1. C2H3CuN4S (space group P2_1/c, No. 14): r²SCAN+rVV10 distance between the nearest carbon and hydrogen atoms 1.09 Å, distance between nearest nitrogen atoms 1.32 Å, distance between the nearest carbon and nitrogen atoms 1.33 Å, distance between the nearest carbon and sulfur atoms 1.74 Å, distance between the nearest copper and nitrogen atoms 1.96 Å
2. Ca2MnZn3Ge4 (space group P-4m2, No. 115): r²SCAN density of states at the Fermi level 0.14 per eV per atom
3. CaAg2MnBr6 (space group R-3, No. 148): r²SCAN+U+rVV10 average Bader charge of Ag 0.51 e, average Bader charge of Ca 1.56 e, average Bader charge of Mn 1.38 e, average Bader charge of Br -0.66 e
4. K3Sr2TaO6 (space group C2/m, No. 12): r²SCAN hull distance 0.0 meV per atom, cohesive energy 5.23 eV atom⁻¹, density 4.82 g cm⁻³, spin-orbit-corrected formation energy per atom -2.632 eV atom⁻¹
5. PbMn2O6 (space group P-31m, No. 162): r²SCAN+U distance between the nearest manganese and oxygen atoms 1.88 Å, distance between the nearest lead and oxygen atoms 2.19 Å
6. Sc2MnGe2 (space group P4/mbm, No. 127): r²SCAN average Bader charge of Sc 1.50 e, average Bader charge of Mn 0.04 e, average Bader charge of Ge -1.52 e
7. KAlPo2 (space group I4/mcm, No. 140): r²SCAN+rVV10 m_n* parallel to the (001) plane 0.33 m₀, m_e* along c 0.29 m₀
8. YMgAg (space group P-62m, No. 189): r²SCAN CIELAB lightness 85, CIE 1976 a* coordinate 1, yellowness (b*) 7, chroma (C*_ab) 7
9. NdSm3Cu2O8 (space group P4mm): r²SCAN distance between the nearest copper and oxygen atoms 1.96 Å, distance between the nearest samarium and oxygen atoms 2.30 Å, distance between the nearest neodymium and oxygen atoms 2.32 Å
10. Ag3NiF6 (space group P2_1/c, No. 14): r²SCAN+U ∂E_g/∂p 10.7 meV/GPa, computed derivative of the band gap with respect to ln V -0.81 eV, computed volume deformation potential of the minimum direct band gap -0.74 eV, log-log slope of magnetic moment versus volume 0.10, bulk modulus 75.8 GPa
11. TmRh2Si2 (space group I4/mmm, No. 139): r²SCAN Im ε_inter at ħω = 0.5 eV 42, Im ε_inter at ħω = 0.75 eV 37, Im ε_inter at ħω = 1 eV 36, Im ε_inter at ħω = 1.25 eV 26, Im ε_inter at ħω = 1.5 eV 21, Im ε_inter at ħω = 2 eV 17
12. Ti3WC4 (space group R-3m, No. 166): r²SCAN CIELAB lightness 69, CIE 1976 a* coordinate 2, yellowness (b*) -5, chroma (C*_ab) 6
13. HfTi2S6 (space group P-31m, No. 162): r²SCAN+rVV10 shifted to the HSE06 gap RI at 589 nm (polarization ⊥ c) 4.17, refractive index at 589 nm for light polarized along c 3.53
14. SrAu4Al8Si (space group I4/mmm, No. 139): r²SCAN real part of the dielectric function at 633 nm -0.12, imaginary dielectric function ε_2(633 nm) 7.3
15. Hf2ON2 (space group P1, No. 1): r²SCAN mean atomic volume 12.5 Å^3/atom
16. Y8Ga3Te4Se (space group R-3m, No. 166): r²SCAN+rVV10 ħω_p 1.92 eV, root mean square (RMS) electron velocity on the Fermi surface 2.93 ×10⁵ m/s, bulk resistivity × electron mean free path 42.4 ×10⁻¹⁶ Ω m², minimum plasma frequency 1.66 eV, largest principal plasma frequency 2.03 eV, ρ_0λ along the best axis 36.5 ×10⁻¹⁶ Ω m²